DFT results

[RPBE ΔSCF on r²SCAN+rVV10 geometries] bare (110)-oriented molybdenum surface, C atom (in C10H14CuO4; bonded to O and 2 C, and to 2 Mo of the surface) of the adsorbed product of the step Cu(acac)2 → Cu(acac)* + acac*, coverage 0.89 per nm² (remark: not checked against measurements; the product may have lower forms): carbon 1s core-electron binding energy shift (ΔCEBE) from C bonded to 4 H in gaseous CH4, after addition of the work function of the surface without adsorbate = -0.86 eV
[detailed balance with unit sticking on r²SCAN+rVV10//rev-vdW-DF2] RuO3 adsorbed on Ru(10-15) (remark: the same calculation in rev-vdW-DF2 missed its lab check on binding energies): log10(k_des/s⁻¹) at 200 °C = -55.7, log10(k_des/s⁻¹) at 300 °C = -42.8, log10(k_des/s⁻¹) at 400 °C = -33.8
[RPBE//r²SCAN+rVV10] chlorine-terminated m-HfO2(-111) with a Cl surface density of 9.2 nm⁻², reaction HfH* + 3 Cl* → Hf vacancy + HfHCl3(g) at a top Hf atom (originally bonded to 4 O and 3 Cl), 1.31 nm² cell (remark: not checked against measurements; includes the strain of a crowded layer; may include a rearrangement of the surface): E_des of the etch product = -0.71 eV
[LAK on r²SCAN geometries] amorphous-phase InGaZnO4, O atom (bonded to 1 In, 2 Ga and 1 Zn; 2.55 Å from the defect) at an O vacancy holding one H (charge -1; as H on metal; the missing O was bonded to 2 Ga and 1 Zn; nearest metals Ga at 1.6 Å, Zn at 1.6 Å, Ga at 1.9 Å, Zn at 3.6 Å and Ga at 3.8 Å) (remark: such values missed their lab check; a learned potential made the glass; metals trap two of the electrons, and in HSE06 such forms are almost never as stable as charge +1; includes a lasting rearrangement of the glass): nuclear quadrupole coupling constant C_Q of ¹⁷O = 4.74 MHz
[r²SCAN+rVV10] a free-standing (001) film of 7 cation layers cut from θ (C2/m) Al2O3, indexed on a 11.8 × 2.9 × 5.6 Å cell, bare (remark: this method missed its lab check): cation layer 1–2 spacing change vs. bulk (layer 1 on the higher-E_vac side) = 1.1 %, cation layer 2–3 spacing change vs. bulk (layer 1 on the higher-E_vac side) = 1.9 %, cation layer 3–4 spacing change vs. bulk (layer 1 on the higher-E_vac side) = -0.2 %, cation layer 4–5 spacing change vs. bulk (layer 1 on the higher-E_vac side) = -0.1 %, cation layer 5–6 spacing change vs. bulk (layer 1 on the higher-E_vac side) = -1.1 %, cation layer 6–7 spacing change vs. bulk (layer 1 on the higher-E_vac side) = 0.0 %
[ωB97M-V//ωB97X-D3(BJ)] gas-phase ion-pair formation e⁻ + Mo(MeCp) → Mo⁺ + MeCp⁻ + e⁻ (remark: not checked against measurements): thermodynamic threshold energy at 0 K = 7.55 eV
[harmonic transition-state theory on optB88-vdW//rev-vdW-DF2] SiClN(C(CH3)(NCH3))(CH3)* → SiN(C(CH3)(NCH3))(CH3)* + Cl* on the Si-terminated IrSi(011) surface (b < a < c) (remark: the same calculation in rev-vdW-DF2 missed its lab check on barriers; the saddle has no imaginary mode on a rigid slab): log10 of the forward rate constant in s⁻¹ at 200 °C = 6.2, log10 of the forward rate constant in s⁻¹ at 300 °C = 7.2, log10 of the forward rate constant in s⁻¹ at 400 °C = 8.0, 300 °C reverse rate constant per site at unit coverages, log10(k/s⁻¹) = 6.8
[LDA] Ruddlesden–Popper (RP) compound Sr3Ti2O7, (001) film at +0.5% biaxial strain, space group I4/mmm, the ideal Ruddlesden-Popper cell's axes a ≤ b, single domain at 0 K and fixed strain (remark: the same calculation in r2SCAN+rVV10 missed its lab check): cross-plane relative permittivity εr from the D–E chord between ±1 MV/cm = 25.9, field-induced polarization perpendicular to the film at 1 MV/cm = 2.21 μC/cm2, stored energy density at an out-of-plane field of 1 MV/cm = 1.10 J/cm³